Computed values

Within r2SCAN on HSE06 geometries, Mg on Si's site next to interstitial F in 4H-SiC (P63mc) (4H polytype, charge +1, spin 1, on the quasi-cubic site of Si, about Cs symmetry, nucleus: C with 3 Si at 1.83 to 1.85 Å and 1 Mg at 2.03 Å, 3.59 Å from the atom with the most spin) is found to have a spin density integrated over the atom's Voronoi cell of 0.220 electrons.
The boron-titanium pair (B<sub>Si</sub>–Ti<sub>Hf</sub>) in hafnon (hafnium silicate) (charge 0, spin 1/2, about Cs symmetry, nucleus: Si with 4 O at 1.61 to 1.63 Å, 3.87 Å from the atom with the most spin) was studied in HSE (remark: a lower, rearranged state exists), where its spin density integrated over the atom's Voronoi cell equals 0.000 electrons.